Simulation summary

## Sn₂TaNbO₇ in Cm
HSE06 results
calculated band gap: 2.54 eV

## Sn₄O₅ in I4/m
PBEsol results
volume: 15.9 Å³ per atom

## B₄PAs₂Sb in Pmm2, (100)-plane biaxial strain: +0.5%
PBEsol results
calculated band gap: 0.48 eV

## YIrGa₅ in P4/mmm
r2SCAN results
density of states within about 0.2 eV of the Fermi level: 0.257 states/eV per atom

## Ag₂HgGeS₂Te₂ in C2
LDA results
volume: 25.7 Å³ per atom

## Ta₅Ni in P2/m
HSE06 results
volume: 16.8 Å³ per atom

## CdHe₂HfF₆ in Fm3̄m
PBEsol results
static permittivity: 5.8

## RuGaGe in F4̄3m
HSE06 results
volume: 16.5 Å³ per atom